Simulation summary

Sc8C3N (R-3m) by r²SCAN+D3(BJ)-ATM → density of states within about 0.4 eV of the Fermi level 0.576 states/eV per atom
hexagonal AlTi4SiN2 (P-6m2, hexagonal) by HISS → density of states within about 0.4 eV of the Fermi level 0.329 states/eV per atom
monoclinic Zr4InN (zirconium indium nitride) (P2/m, monoclinic), neutral missing zirconium atom (site 3 of 5), 24 atoms per supercell by HSE06 (remark: doubtful: the average over energy may be far from the value at the Fermi level itself, and can even change the other way) → density of states within about 0.4 eV of the Fermi level 0.522 states/eV per atom
orthorhombic Ni2CuSn intermetallic (Pmmm, orthorhombic) by optB86b-vdW → density of states within about 0.4 eV of the Fermi level 0.566 states/eV per atom
trigonal niobium hemicarbide (P-3m1, trigonal) by optB88-vdW → density of states within about 0.4 eV of the Fermi level 0.556 states/eV per atom
orthorhombic Nb6Mo5Al intermetallic (Immm, orthorhombic) by r2SCAN → density of states within about 0.4 eV of the Fermi level 0.616 states/eV per atom
trigonal NiAuAgIn2 intermetallic (P3m1, trigonal) by LDA → density of states within about 0.4 eV of the Fermi level 0.508 states/eV per atom
Cr5MoGe2 (P-4m2) by PBEsol → density of states within about 0.4 eV of the Fermi level 0.746 states/eV per atom, energy of mixing from Cr3Ge and Mo3Ge in the Pm-3n structure 35.4 meV/atom
hexagonal YRh3B2 (yttrium rhodium boride) (P6/mmm, hexagonal) by r²SCAN-L → density of states within about 0.4 eV of the Fermi level 0.383 states/eV per atom
Hf4ZnInC2 (P-6m2), Ge substituting for In, 1 in 4 by PBEsol → density of states within about 0.4 eV of the Fermi level 0.470 states/eV per atom
cubic ordered Sr0.125Ca0.875 (Fm-3m, cubic), zirconium atom occupying a strontium lattice site, 1 in every 4 substituted by r²SCAN-L → density of states within about 0.4 eV of the Fermi level 1.259 states/eV per atom
Hf2Ru6C (Fm-3m), neutral Hf vacancy, 36-atom cell by r²SCAN+SOC → density of states within about 0.4 eV of the Fermi level 1.011 states/eV per atom
tetragonal Au6Cu intermetallic (P4/mmm, tetragonal), neutral missing gold atom (8-fold site), 28 atoms per supercell by HSE06 → density of states within about 0.4 eV of the Fermi level 0.227 states/eV per atom
orthorhombic La2CoPt3Ge4 (lanthanum cobalt platinum germanide) (C222, orthorhombic), gold atom occupying a platinum lattice site (4-fold site), 1 in every 9 substituted by HSE06 → density of states within about 0.4 eV of the Fermi level 0.371 states/eV per atom, spin polarisation near the Fermi level -7.69 %, net spin moment of the cell 5.649 μB, largest spin moment on one atom 1.941 μB
Mg2Pd5Au5 (C2/m), neutral Mg vacancy, 36-atom cell by r2SCAN → density of states within about 0.4 eV of the Fermi level 0.391 states/eV per atom
rhombohedral ordered Sn0.125Ge0.75Si0.125 (R3m, rhombohedral), neutral missing germanium atom (site 6 of 6), 32 atoms per supercell by r2SCAN → density of states within about 0.4 eV of the Fermi level 0.135 states/eV per atom
columbium, rhodium substitutional, 1 in every 32 substituted by HSE12 → density of states within about 0.4 eV of the Fermi level 1.014 states/eV per atom
trigonal Y2Ge (yttrium germanide) (P31m, trigonal), neutral missing germanium atom (site 1 of 2), 27 atoms per supercell by r²SCAN+SOC → density of states within about 0.4 eV of the Fermi level 1.153 states/eV per atom
monoclinic TaW5 intermetallic (C2/m, monoclinic), neutral tungsten on the tantalum site, 36 atoms per supercell by r2SCAN → density of states within about 0.4 eV of the Fermi level 0.384 states/eV per atom
tetragonal Ni4Ir2TiHfGe4 (I4mm, tetragonal) by PBEsol → density of states within about 0.4 eV of the Fermi level 0.846 states/eV per atom, highest zone-centre vibration of the computed cell 314.1 cm⁻¹
Pd2Zn3 (R-3m), Hg substituting for Zn (next to 6 Pd and 8 Zn), 1 in 21 by MS1 (remark: doubtful) → density of states within about 0.4 eV of the Fermi level 0.218 states/eV per atom
monoclinic Zr2HfSeSTe4 (Cm, monoclinic) by LDA → density of states within about 0.4 eV of the Fermi level 0.287 states/eV per atom
orthorhombic ScIrGa intermetallic (Pnma, orthorhombic), lead atom occupying a gallium lattice site, 1 in every 8 substituted by PBEsol → density of states within about 0.4 eV of the Fermi level 0.515 states/eV per atom
TaTi2O6 (P42/mnm) by PBEsol → density of states within about 0.4 eV of the Fermi level 0.498 states/eV per atom, spin polarisation near the Fermi level 33.56 %, shear modulus (Hill average) 102.6 GPa, Young's modulus (Hill average) 267.0 GPa, elastic constant C11 287.3 GPa, elastic constant C12 207.7 GPa